{"compound": "orthorhombic RhIn2", "space_group": "Fddd", "method": "DFT (PBEsol)", "formation energy [eV per atom]": -0.36}
{"compound": "orthorhombic LiPb2F5", "space_group": "Cmc21", "method": "r²SCAN+rVV10", "formation energy [eV per atom]": -2.70}
{"compound": "CsGeI3", "space_group": "R3m", "method": "r²SCAN+rVV10", "formation energy [eV per atom]": -0.93}
{"compound": "rhombohedral Zr2Sn2C", "space_group": "R-3m", "method": "DFT (PBE)", "formation energy [eV per atom]": -0.60}
{"compound": "BaIr2Sn2", "space_group": "I4/mmm", "method": "DFT (PBE)", "formation energy [eV per atom]": -0.38}
{"compound": "monoclinic TlAsO2", "space_group": "C2/c", "method": "r²SCAN+rVV10", "formation energy [eV per atom]": -1.10}
{"compound": "TeClF5", "space_group": "P1", "method": "r²SCAN+rVV10", "formation energy [eV per atom]": -1.95}
{"compound": "monoclinic ThRuGe2", "space_group": "P21/m", "method": "r2SCAN meta-GGA", "formation energy [eV per atom]": -0.69}
{"compound": "hexagonal Sm3Sc3Pd2Pt", "space_group": "P-62m", "method": "BEEF-vdW", "formation energy [eV per atom]": -0.67}
{"compound": "MoTcP", "space_group": "P-62m", "method": "r2SCAN meta-GGA", "formation energy [eV per atom]": -0.41}
{"compound": "orthorhombic V3AsN", "space_group": "Cmcm", "method": "r2SCAN meta-GGA", "formation energy [eV per atom]": -0.86}
{"compound": "monoclinic MnOCl (manganese(III) oxychloride)", "space_group": "P21/m", "method": "r²SCAN+rVV10", "formation energy [eV per atom]": -1.82}
{"compound": "Ruddlesden-Popper Ba2ZrO4", "space_group": "I4/mmm", "method": "r²SCAN+rVV10", "formation energy [eV per atom]": -3.45}
{"compound": "orthorhombic BaHF (barium hydride fluoride)", "space_group": "Pnma", "method": "r2SCAN meta-GGA", "formation energy [eV per atom]": -2.42}
{"compound": "triclinic Ni17Ag6Ge3", "space_group": "P-1", "method": "r2SCAN meta-GGA", "formation energy [eV per atom]": 0.00}
{"compound": "LaRhGe", "space_group": "P21/c", "method": "r2SCAN meta-GGA", "formation energy [eV per atom]": -0.99}
{"compound": "Hg2CdZnS4", "space_group": "I-4", "method": "r²SCAN+rVV10", "formation energy [eV per atom]": -0.53}
{"compound": "orthorhombic CoRuP", "space_group": "Pnma", "method": "DFT (PBEsol)", "formation energy [eV per atom]": -0.59}
{"compound": "monoclinic Pb3Br7", "space_group": "C2/m", "method": "r²SCAN+rVV10", "formation energy [eV per atom]": -0.93}
{"compound": "trigonal Rb2O (rubidium monoxide)", "space_group": "P-3m1", "experimental value": "Rb2O (cubic, Fm-3m): formation enthalpy -337 kJ/mol (298 K)", "method": "rev-vdW-DF2", "formation energy [eV per atom]": -1.03}
{"compound": "monoclinic AlSbO4 (aluminum antimonate)", "space_group": "P2/c", "method": "r²SCAN+rVV10", "formation energy [eV per atom]": -2.38}
{"compound": "orthorhombic Cu2Al", "space_group": "Cmcm", "experimental value": "Cu2Al (phase not stated): formation enthalpy -16.5 kcal/mol (298 K)", "method": "r2SCAN meta-GGA", "formation energy [eV per atom]": -0.23}
{"compound": "ZrSeS", "space_group": "C2/m", "method": "r²SCAN+rVV10", "formation energy [eV per atom]": -1.62}
{"compound": "tetragonal K3FeO4 (potassium ferrate(V))", "space_group": "I-42m", "method": "r²SCAN+U", "formation energy [eV per atom]": -1.43}
{"compound": "hexagonal ordered Rb0.5Na0.5O", "space_group": "P63/mmc", "method": "r2SCAN meta-GGA", "formation energy [eV per atom]": -1.15}
{"compound": "monoclinic TiTe3 (titanium tritelluride)", "space_group": "P21/m", "method": "r²SCAN+rVV10", "formation energy [eV per atom]": -0.58}
{"compound": "hexagonal YAuGe", "space_group": "P63mc", "method": "DFT (PBE)", "formation energy [eV per atom]": -0.85}
{"compound": "cubic LiLu2Os", "space_group": "Fm-3m", "system": "NM calculation", "method": "r²SCAN+rVV10", "formation energy [eV per atom]": -0.28}
{"compound": "orthorhombic YCu2", "space_group": "Imma", "method": "r2SCAN meta-GGA", "formation energy [eV per atom]": -0.24}
{"compound": "half-Heusler MgCuSb", "space_group": "F-43m", "method": "r2SCAN meta-GGA", "formation energy [eV per atom]": -0.34}
{"compound": "orthorhombic Be4GaAsTe4", "space_group": "Imm2", "method": "r²SCAN+rVV10", "formation energy [eV per atom]": -0.44}
{"compound": "cubic VTc", "space_group": "Pm-3m", "method": "DFT (PBE)", "formation energy [eV per atom]": -0.37}